Calculated properties

Compound & Space group & Functional & G [GPa] & Elastic modulus [GPa] & expt. \\
\hline
niobium rhenium oxide NbReO6 & P-1, #2 & r2SCAN+rVV10 & 54 & 127 & - \\
L21 AlMnAu2 & - & r²SCAN & 26 & 74 & - \\
Mg9S8Cl14 & P-1 & r²SCAN & 10 & 26 & - \\
Ti4HfC4As & P-6m2, #187 & r²SCAN & 132 & 329 & - \\
cesium thallium fluoride CsTlF3 & Fm-3m, #225 & r2SCAN+rVV10 & 13 & 36 & - \\
Pd3CuAs8 & R-3 & r2SCAN+rVV10 & 55 & 144 & - \\
HfGeTe & P4/nmm, #129 & r²SCAN & 58 & 145 & - \\
Sc7Pd40AlSn8 & I4/mmm & r²SCAN & 55 & 148 & - \\
PbGaTlHf4N2 & P3m1, #156 & r²SCAN & 61 & 155 & - \\
GdLuSiO5 & P21/c & r²SCAN & 62 & 163 & - \\
indium molybdenum oxide In2Mo5O10 & P-1, #2 & r²SCAN & 74 & 194 & - \\
bcc vanadium metal & - & r²SCAN & 30 & 86 & shear modulus = 46.7 GPa (A2), Young's modulus = 127 GPa \\
Ti2CoNi2Ga intermetallic & P-3m1, #164 & r²SCAN & 75 & 195 & - \\
ScB2C2 & Pbam, #55 & r²SCAN & 160 & 379 & - \\
FeNi3Pd2 intermetallic & C2/m, #12 & r²SCAN & 73 & 195 & - \\
MgAc2SiN4 & P21/m, #11 & r2SCAN+rVV10 & 65 & 167 & - \\
Al2MgTe2S2 & R-3m, #166 & r2SCAN+rVV10 & 19 & 48 & - \\
WMgYNaO6 & P21, #4 & r2SCAN+U & 78 & 196 & - \\
Zr2N3H2 & R-3m & r2SCAN+D4 & 63 & 152 & - \\
indium aluminum arsenide In2AlAs3 & C2221, #20 & r2SCAN+rVV10 & 33 & 85 & - \\
sodium gold hafnium oxide NaAu3Hf2O6 & C2/m, #12 & r²SCAN & 37 & 99 & - \\
beta-In2Se3 & R-3m & r²SCAN & 16 & 39 & - \\
NiGaSb & F-43m & r²SCAN & 35 & 94 & - \\
cobalt(II) chromate & Cmcm, #63 & r2SCAN+U & 47 & 117 & - \\